Simulation summary

We ran r²SCAN+rVV10 on Ag2SrS2 (001) in No. 141 and found that its semilocal electron affinity is 2.48 eV and its semilocal ionisation energy is 4.86 eV. We ran r²SCAN+rVV10 on Al2Ga2SeS5 (010) in No. 26 and found that its semilocal electron affinity is 3.94 eV and its semilocal ionisation energy is 6.57 eV. We ran r²SCAN+rVV10 on the (0001) surface of 2H-SnS2 in P-3m1 and found that its semilocal electron affinity is 5.23 eV and its semilocal ionisation energy is 6.97 eV. In the lab, SnS2 (P-3m1) shows an electron affinity of 4.16 eV (single crystal, 300 K, slight surface contamination, possible band bending, XPS and IPES) and an ionisation energy of 6.54 eV. We ran r²SCAN+rVV10 on InCsSiO4 (010) in No. 44 and found that its semilocal electron affinity is 3.86 eV and its semilocal ionisation energy is 7.11 eV.